HSE gives a Cd substitutional on Hf in monoclinic HfO₂ (net magnetization 0 μB (q = 0), 1 μB (q = -1)) (remark: a lower electronic state was found; one charge is never the lowest (negative U); one vibration describes it poorly; from an extrapolated curve; such values missed their lab check) a Huang–Rhys factor S for relaxation in charge state -1 from the geometry of charge state 0 of 150. HSE06 on r2SCAN+rVV10 geometries gives a Ga₂Se₃ monolayer in the α-In₂Se₃ structural family (under +2% biaxial strain, relaxed from a polar initial structure, fourfold-coordinated metal at the bottom and sixfold-coordinated metal on top) (remark: not checked against measurements; another form is lower than the polar one) a calculated band gap of 1.70 eV. r2SCAN+rVV10 predicts that the reaction Ru(dmpd)2 → C14H21Ru* + H* (by C-H scission; Ru(dmpd)2 = bis(2,4-dimethylpentadienyl)ruthenium) at a full inhibitor layer of (dimethylamino)trimethylsilane (bound by SiMe3(NMe2) → SiC5H14N* + ½ H2; 1.9 per nm²) on bare Ru(0001) (1.57 nm² cell) (remark: not checked against measurements; an unconfirmed saddle; the inhibitors move aside, over an unknown barrier) has a TS energy relative to separated reactants of 0.57 eV, a surface reaction barrier starting from the adsorbed state of 0.90 eV and an ETS(inhibited) − ETS(uninhibited), each at its best site of 4.22 eV. B2GP-PLYP-D3(BJ)//ωB97X-D3(BJ) gives I⁻ production by DEA to gas-phase FeI₃ with FeI₂ as the neutral fragment (remark: not checked against measurements) a thermochemical threshold at 0 K of -1.70 eV. PBE0-D3(BJ) on r2SCAN+rVV10 geometries predicts that the reaction Si-O + HBr → Si-Br + H-O of one molecule with one Si-O bond in OSG (SiCOH) with a Si-CH₂-Si to Si-O-Si ratio of 1:3 (Si₃₂C₁₆O₄₈H₃₂ cell) (scissile bond of 1.62 Å chosen to give a low-energy product, attacked Si center 4-fold coordinated by O, departing O 2-fold by Si with a bond angle of 131°) (remark: the same calculation in r2SCAN+rVV10 missed its lab check on reaction energies; the glass is a bond-switching model) has an E(product) − E(empty glass) − E(free molecule) of -0.07 eV. transition-state theory on ωB97M-V//r2SCAN+rVV10 gives the reaction N-H* + Si(nPr)Cl3 → N-Si(nPr)Cl2* + HCl (first ligand exchange) on β-Si₃N₄ (0001) surface with NH₂ and NH densities of 6.0 and 6.0 nm⁻², respectively (1.50 nm² supercell) (remark: r2SCAN+rVV10 missed its lab check on barriers) a log10(k/s⁻¹) from the adsorbed state at 300 °C of 7.0 and a log10(k/s⁻¹) from the adsorbed state at 400 °C of 7.7. RPBE//rev-vdW-DF2 predicts that the reaction Mo((CH3)3CN)2(N(CH3)2)2(g) + 8/3 O3(g) → Mo(s) + 2 CH3C(CH2)CH3(g) + 4 CO2(g) + 7 H2(g) + 2 N2(g) (remark: this method missed its lab check, putting depositions too far uphill) has a ΔEel for the reaction of -17.17 eV, a free energy of reaction, ΔGr, at 200 °C and a partial pressure of 1 bar for each gas of -25.85 eV, a free energy of reaction, ΔGr, at 300 °C and a partial pressure of 1 bar for each gas of -27.34 eV and a free energy of reaction, ΔGr, at 400 °C and a partial pressure of 1 bar for each gas of -28.85 eV. rev-vdW-DF2 gives a single W adatom on bare Ge(100), with buckled dimers (p(2×2)) (including any reaction with the surface) (remark: the same calculation in r2SCAN+rVV10 missed its lab check; it reacts with the surface, and a lower structure may well be missing) an E_bind vs. free atom (> 0 if bound) of 6.10 eV. r²SCAN gives SiGe (space group F-43m) doped with 3.7×10²⁰ cm⁻³ Tl occupying 1.56% of the Ge sublattice (periodically doped ordered alloy, neutral impurities, r2SCAN cell parameters from before doping) (remark: not checked against measurements) a ⟨Δa/a⟩ expected on full cell relaxation of 0.142 %, a relative change in lattice parameter per unit dopant concentration of 3.87 Å3 and a calculated Eg(strained) − Eg(unstrained) for the dopant-induced lattice strain alone of 0.007 eV. r²SCAN predicts that an O atom (neighbours Ga at 1.83 Å (which has 4 O), Ga at 1.98 Å (4 O), In at 2.08 Å (6 O); 3.77 Å from the defect) at interstitial H (charge -1; as H on metal; nearest metals Ga at 1.8 Å, In at 1.9 Å, In at 2.7 Å, Ga at 2.9 Å and Ga at 3.4 Å) in amorphous In-Ga oxide (In:Ga = 1:2) (remark: not checked against measurements; a learned potential made the glass; usually not the lowest form at this charge; without the cell's charged background, about 0.2 eV higher per unit of positive charge; with the core hole its sign may differ) has a ΔEB(O 1s, initial state) with respect to the pristine-film O average of -0.33 eV and an initial-state ΔBE(O 1s) vs. the same atom without the defect of -0.33 eV. ωB97M-V/SMD//B3LYP-D4 with no outer waters gives aqueous [Ru(CH2N5)(H2O)5]⁺ (octahedral, singlet, ligand bound by 1 ring N; ligand, in any protonation state: 5-aminotetrazolate) a Ru partial atomic charge (IAO) of 0.88 e, an intrinsic atomic orbital charge on the 5-aminotetrazolate ligand of -0.65 e, a mean IAO partial charge on the H₂O ligands of 0.15 e and an IAO charge on the most positive H of 0.435 e. r2SCAN-D4//ωB97X-D3(BJ) gives the gas-phase dissociative ionization e⁻ + AlH2(SMe) → AlH2 + SMe⁺ + 2 e⁻ (remark: not checked against measurements) a thermochemical threshold at 0 K of 12.81 eV.